First-principles data

Calculations on the reaction iPr-dad* → 2 CH3CH(CH3)NCH* on Ni(111) (iPr-dad: 1,4-diisopropyl-1,4-diazabutadiene) with harmonic transition-state theory on RPBE//rev-vdW-DF2 yield a lg(k_fwd/s⁻¹) at 200 °C of 8.8, a lg(k_fwd/s⁻¹) at 300 °C of 9.6, a lg(k_fwd/s⁻¹) at 400 °C of 10.2, a log10 of the site-normalized backward rate constant in s⁻¹ at unit coverages, 300 °C of 5.4 and a log₁₀ of the surface reaction probability per collision from the gas phase at 300 °C of -9.8.
With r²SCAN+rVV10, we obtain for AlN(10-10), with one F on each top Al and one H on each top N, after replacing 1.1 N per nm² by 3 F each (0.93 nm² supercell) (remark: a rebuilt layer, which a real surface needn't reach) a total number of ruptured back bonds in the cell of 2.
Calculations on MoO(OH) adsorbed on Mo(111) with RPBE//rev-vdW-DF2 (remark: the same calculation in rev-vdW-DF2 missed its lab check) yield an E_form (ref. Mo(s), H₂O(g), H₂(g)) of -2.24 eV.
With HSE06 on r²SCAN+rVV10 geometries, we obtain for a free-standing (010) film of 6 cation layers cut from polar orthorhombic (Pca21) Hf0.5Zr0.5O2 (polar axis c, Hf and Zr in alternate planes, at -3% biaxial strain, bare) (remark: not checked against measurements) an E_surf (mean of both faces, relative to the equally strained crystal) of 1.82 J m⁻², an E_rel (ref. bulk m-phase, P21/c, at zero strain) of 621.4 meV per cation, a ΔE_bulk of the parent crystal at the same strain vs. the strain-free m-phase (P21/c) of 149.2 meV per cation and an absolute value of the vacuum-level discontinuity across the film of 0.00 eV.
With RPBE on r²SCAN+rVV10 geometries, we obtain for one Zr atom on free-standing graphene with a single C vacancy (remark: not checked against measurements; leaving the opening costs more) an out-of-plane migration barrier through the layer from the landing site of 4.85 eV.
Calculations on the reaction O-SiH2(NHtBu)* + NH3 → O-SiH2(NH2)* + tBuNH2 (co-reactant's ligand exchange; following O-H* + SiH2(NHtBu)2 → O-SiH2(NHtBu)* + tBuNH2; the grafted Si is bonded to one O of the surface) on hydroxylated α-cristobalite SiO₂(101) with 4.9 single silanols per nm² (1.63 nm² supercell) with transition-state theory on HSE06-D3(BJ)//r²SCAN+rVV10 (remark: r2SCAN+rVV10 missed its lab check on barriers; a higher saddle may lie on the way; a lower path may exist; the products lie above the transition state) yield a log10 r (r in s⁻¹ per free site), from the gas phase at 1 Torr and 100 °C of -3.0, a log10 r (r in s⁻¹ per free site), from the gas phase at 1 Torr and 200 °C of -2.2, a log10 r (r in s⁻¹ per free site), from the gas phase at 1 Torr and 300 °C of -1.6, a log10 r (r in s⁻¹ per free site), from the gas phase at 1 Torr and 400 °C of -1.2, a log10 of the rate coefficient in s⁻¹ for crossing the barrier out of the adsorbed state at 100 °C of -0.7 and a log10 of the rate coefficient in s⁻¹ for crossing the barrier out of the adsorbed state at 200 °C of 1.9.
Calculations on the reaction Si(OH)₃-OAl(OH)₂(H₂O) + HF + H₃O⁺ (aqueous Si–O cleavage, Al silicate cluster model) (3 extra explicit H2O, [preassociated etchant] = 1 M, associative mechanism) with B3LYP-D4/C-PCM (remark: this method missed its lab check; the metal has fewer neighbors than in many solids, so may react far more easily than its film; the metal may hold too few waters; forms with a further bridge, which can be much lower, were left out) yield a free-energy increase ΔG at 25 °C between the two states identified by ωB97M-V as setting the barrier of 71.2 kJ mol⁻¹.
Calculations on an O atom (bonded to 3 Ga; 2.79 Å from the defect) at an O vacancy holding one H (charge -1; as H on metal; the missing O was bonded to 1 In, 1 Ga and 2 Zn; nearest metals Ga at 1.9 Å, Zn at 2.4 Å, Zn at 2.5 Å, In at 2.9 Å and Ga at 3.4 Å) in a-InGaZnO₄ model prepared by cooling at 270 K/ps with r²SCAN (remark: not checked against measurements; a learned potential made the glass; it may ionize in a larger cell; metals trap two of the electrons, and in HSE06 such forms are almost never as stable as charge +1; without the cell's charged background, about 0.2 eV higher per unit of positive charge; with the core hole its sign may differ) yield a ΔE_B(O 1s, initial state) with respect to the pristine-film O average of 0.67 eV and an O 1s BE shift (initial state only, same atom, defective minus pristine) of -0.09 eV.
With B3LYP-D4/C-PCM, we obtain for the fourth transition state in the aqueous cleavage of the Si-N bond of Si(OH)2F-NHSiH3 (a cluster model of silicon nitride) by OH⁻ (3 further explicit waters, etchant at 1 mol/L, associative path; at this point: Si-N breaks) a Si–N_LG distance (LG: leaving group) of 2.333 Å and an imaginary frequency magnitude of 168 cm⁻¹.
With transition-state theory on r²SCAN-D4//PBE0-D3(BJ), we obtain for the gas-phase reaction Si(NMe2)3(OEt) → SiH(NMe2)3 + MeCHO (remark: not checked against measurements) a log10 k∞ (s⁻¹) at 200 °C of -18.3, a log10 k∞ (s⁻¹) at 300 °C of -12.9 and a log10 k∞ (s⁻¹) at 400 °C of -9.0.
Calculations on the reaction RhCp(CO)2* → Rh(cyclo[CCHCHCHCH])(CO)2* + H* on Rh(111) precovered with 5.1 H per nm² (supercell area of 1.57 nm²) with rev-vdW-DF2 (remark: this method missed its lab check on clean surfaces' barriers) yield a barrier height from the adsorbed reactant to the transition state of 0.60 eV, an apparent activation energy relative to the gas-phase reactant of -2.53 eV and a difference in gas-referenced transition-state energy between the covered and clean surfaces (covered − clean) of 0.11 eV.
With RPBE on rescaled r²SCAN geometries (VASP), we obtain for Si_Au at the (111) intrinsic stacking fault in gold (Au) (space group #225) (remark: not checked against measurements; a lower structure may be missing) a segregation energy at the site closest to the fault plane (negative = bound) of -0.034 eV.
Calculations on a shorted capacitor of tetragonal (P4mm) BaTiO3 (001) between Pt(001) electrodes (17 cation planes thick, ending in BaO, at -1% biaxial strain, fcc Pt strained to fit the film, abrupt single-domain model) with PBEsol on r²SCAN+rVV10 geometries (remark: the same calculation in r2SCAN+rVV10 missed its lab check; includes any change in the interface's bonding) yield a Φ_n(P away from electrode) − Φ_n(P toward electrode) of -0.42 eV.
Calculations on the gas-phase dissociation Mo(allyl)(CO)⁺ → Mo(CO) + allyl⁺ with ωB97M-V//ωB97X-D3(BJ) (remark: not checked against measurements; a ground state's spin is unsure) yield a 0 K dissociation energy of 4.67 eV.
Calculations on the reaction Al(CH3)I* → AlI* + CH3* on Al-terminated θ-CuAl2(001) with rev-vdW-DF2 (remark: this method missed its lab check) yield a barrier height from the adsorbed reactant to the transition state of 0.60 eV.
With HSE06 on r²SCAN geometries, we obtain for Sn substituting for P at the (110) antiphase boundary in indium phosphide (InP) (space group #216) (after shear displacement parallel to the boundary plane, starting from the ideal structure, defect charge q = -1) (remark: not checked against measurements; the reference site may not be converged) a segregation energy at the site closest to the fault plane (negative = bound) of -0.596 eV.
Calculations on HfF₄ + CH₃ → HfF₃ + CH₃F (abstraction, gas phase) with r²SCAN-D4//ωB97X-D3(BJ) (remark: the same calculation in ωB97M-V missed its lab check on transition metals' reaction enthalpies; strong spin-orbit coupling is left out) yield an enthalpy of reaction at 298 K of 211.0 kJ mol⁻¹.
Calculations on the reaction O-H* + Ir(acac)3 → O-Ir(acac)2* + Hacac (first ligand exchange) on OH-terminated α-Al₂O₃(0001) with a bridging-OH coverage of 15.3 per nm² (1.37 nm² supercell) with rev-vdW-DF2//r²SCAN+rVV10 (remark: r2SCAN+rVV10 missed its lab check on barriers; a higher saddle may lie on the way) yield an overall energy barrier including desorption (largest rise from any state to a later one) of 2.61 eV.
With GGA-PBEsol, we obtain for polar orthorhombic (Pca21) Hf0.5Zr0.5O2 with S on 6.25% of the anion sites (zero stress, one Hf₁₆Zr₁₆O₆₀S₄ special quasirandom structure (SQS)) (remark: not checked against measurements) a unit-cell edge length a of 5.316 Å, a b lattice parameter of 5.077 Å and a unit-cell parameter c of 5.097 Å.
Calculations on the metathesis reaction GaF₃ + SiH₂Cl₂ → GaClF₂ + SiH₂ClF in the gas phase with transition-state theory with Eckart tunneling on ωB97M-V//ωB97X-D3(BJ) (remark: not checked against measurements; overstated, as the saddle lies below the reactants) yield a log10 of the reaction efficiency k/k_coll at 100 °C in the high-pressure limit of -0.5, a log10 of the reaction efficiency k/k_coll at 200 °C in the high-pressure limit of -1.4, a log10 of the reaction efficiency k/k_coll at 300 °C in the high-pressure limit of -2.0 and a log10 of the reaction efficiency k/k_coll at 400 °C in the high-pressure limit of -2.4.
With r²SCAN+rVV10, we obtain for a cluster of 4 Rh atoms on the clean rutile TiO₂(110) surface (lowest-energy flat-lying configuration) (remark: depends on the slab's thickness) a shortest Rh-Rh internuclear distance in the cluster of 2.35 Å, a distance to the nearest surface O atom of 2.15 Å, a q_B(cluster) of 0.77 e, a cluster net spin magnetic moment from Hirshfeld analysis of 4.0 Bohr magnetons and an adhesion energy relative to the free cluster frozen in its supported geometry (positive = bound) of 5.77 eV.
Calculations on gaseous TeHPh (name: hydrido(phenyl)tellurium) with ωB97X-D3(BJ) yield a net atomic charge of tellurium in the Hirshfeld scheme of 0.04 e, a Hirshfeld charge of the lone H atom attached to the central Te atom of 0.00 e and a Hirshfeld charge on the phenyl ligand of -0.04 e.
Calculations on Lu₄B₃C₄ (space group #2) (r2SCAN-optimized geometry with lattice parameters a < b < c) with HSE06 + Boltzmann transport with a constant mean free path (remark: not checked against measurements) yield an orbital MR (B ⊥ I, Bλ = 100 T nm, three-axis average) of 1.1 %, an orbital MR (B ⊥ I, Bλ = 1000 T nm, three-axis average) of 41 %, a longitudinal orbital MR (three-axis average, field × mean free path = 100 T nm) of 0.59 % and a longitudinal orbital MR (three-axis average, field × mean free path = 1000 T nm) of 18 %.
With scalar-relativistic r²SCAN, we obtain for a neutral As atom interacting with a neutral Cd atom in vacuum (lowest electronic state found, unrestricted calculation) (remark: spin-contaminated, so the true ground state's may differ) a net number of unpaired electrons at 0.35 Å of 1.
With GGA-PBEsol, we obtain for YAuAl (space group #62) (relaxed using the r2SCAN functional, b the shortest axis and c the longest) a Fermi velocity averaged over the Fermi surface of 4.37 ×10⁵ m/s.
With CCSD(T)//ωB97X-D3(BJ), we obtain for the removal of one chlorine atom from an isolated B₂Cl₄ molecule to leave BCl₂BCl (parent molecule: diboron tetrachloride) (remark: not checked against measurements) a bond dissociation energy D_0 of 4.76 eV.
With r²SCAN, we obtain for interstitial H in amorphous In-Ga-O with an In/Ga atomic ratio of 1/2 (-1 charge state, Ga–OH–In hydroxyl, d(Ga–O) = 1.96 Å, d(In–O) = 2.17 Å, d(H···O) = 2.08 Å to the next O) (remark: a learned potential made the glass; this method's wavenumbers just missed their lab check) a harmonic O–H stretch wavenumber of 3524 cm⁻¹, a length of the O–H bond of 0.978 Å and a Bader charge of H of 0.61 e.
With r²SCAN+rVV10, we obtain for a free-standing HfO₂ slab (parent phase: tetragonal P42/nmc, orientation: (101), cation layers: 2) (clean slab, indexed to a 3.6 × 3.6 × 5.2 Å bulk cell) (remark: not checked against measurements) an average Bader charge on the cations of cation plane 1, counting inwards from the surface (mean of the two sides) of 2.67 e.
Calculations on the gas-phase reaction Hf(NEt2)4 + H2S → Hf(NEt2)3(SH) + HNEt2 with ωB97M(2)//PBE0-D3(BJ) (remark: not checked against measurements; the barrier from the reactants' complex may be much higher) yield a Δ‡H (one step, 298 K, from separated reactants) of 3.8 kJ mol⁻¹.
Calculations on the point defect Asᵢ in cubic scandia with r²SCAN with HSE06 band edges (remark: a lower state may be missing; an unsure finite-size correction; such peaks were too low in GaN) yield a vertical emission energy for radiative hole capture by the +2 state of 0.90 eV.
With transition-state theory on r²SCAN+rVV10, we obtain for Ge2H6 adsorbed on bare (100)-oriented Ge surface reconstructed into a p(2×2) pattern of tilted dimers (surface cell area 1.28 nm²) an activation energy for molecular desorption from the Arrhenius equation at 250 °C of 0.53 eV, a log₁₀ of the Arrhenius prefactor for desorption of the intact molecule, in s⁻¹, at 250 °C of 16.0, a base-10 logarithm of the rate constant for desorption of the intact molecule in s⁻¹ at 150 °C of 9.6, a base-10 logarithm of the rate constant for desorption of the intact molecule in s⁻¹ at 250 °C of 10.9, a base-10 logarithm of the rate constant for desorption of the intact molecule in s⁻¹ at 350 °C of 11.7 and a base-10 logarithm of the rate constant for desorption of the intact molecule in s⁻¹ at 450 °C of 12.2.
With LDA, we obtain for wurtzite AlN alloyed with In and Gd at 4.17% and 4.17% of the cation sites, respectively (zero stress, one Al₄₄In₂Gd₂N₄₈ special quasirandom structure (SQS)) (remark: not checked against measurements) a unit-cell edge length a of 3.136 Å and a unit-cell parameter c of 5.005 Å.